Compound	Space group	Method	Result
Mg23La6Se	Fm-3m, cubic	r2SCAN	small-sphere absorption in water over the 400–700 nm range 19 μm²/μm³; small-sphere absorption in water over the 700–1350 nm range 3.7 μm²/μm³
C24H24MnN6O4	P-1	r2SCAN+rVV10	Curie–Weiss θ -24 K
calcium zirconium oxide (CaZrO3)	R3c, rhombohedral	r2SCAN	average Bader volume per Ca atom 12.1 Å^3; average Bader volume per Zr atom 10.2 Å^3; average Bader volume per O atom 14.7 Å^3
Bi3Pd2Ba2	Cmcm, orthorhombic	r2SCAN+rVV10	n(Ba 5p) per atom summed over filled states 6.0; barycentre of the filled part of the Ba 5p band referenced to the Fermi energy -13.69 eV; n(Pd 4d) per atom summed over filled states 9.5; barycentre of the filled part of the Pd 4d band referenced to the Fermi energy -2.52 eV; n(Bi 6s) per atom summed over filled states 1.8; barycentre of the filled part of the Bi 6s band referenced to the Fermi energy -10.78 eV
IrSrNaCl6	P-31c, trigonal	r2SCAN+rVV10	unsigned quadrupole coupling constant (QCC) of Sr 31.3 MHz; frequency of the uppermost Sr NQR line 5.22 MHz; EFG V_zz (Cl) 19.1 ×10²¹ V/m²; Cl-site field-gradient asymmetry parameter 0.28; unsigned quadrupole coupling constant (QCC) of Cl 37.7 MHz; frequency of the uppermost Cl NQR line 19.1 MHz
C12H8N4O	Fdd2, orthorhombic	r2SCAN+rVV10	elastic modulus c44 4.6 GPa; elastic modulus c55 1.8 GPa; elastic modulus c66 4.2 GPa
RhTaP	P-62m, hexagonal	r2SCAN	average partial charge on tantalum by Bader partitioning 1.46 e; average partial charge on rhodium by Bader partitioning -0.57 e; average partial charge on phosphorus by Bader partitioning -0.89 e
Zn4AgPt3Ba2	P-4m2, tetragonal	r2SCAN	density of states at the Fermi level with spin-orbit coupling 0.36 per eV per atom
Ga2CuCo	P4/mmm, tetragonal	r2SCAN	computed energy gap 0.00 eV
C8H8K2O8Zn	C2/c	r2SCAN+rVV10	electron effective mass m* 4.70 mₑ
Ga2Se2S	Cc	r2SCAN shifted to the HSE06 gap	zero-frequency electronic refractive index 2.50; ion-clamped dielectric constant 6.25; real refractive index (589 nm) 2.70; Δn (long-wavelength limit) 0.077; 589 nm birefringence 0.091; direct absorption edge (α = 1 μm⁻¹) 2.30 eV
Ba2BeN2	I4/mmm	HSE06	computed energy gap 1.71 eV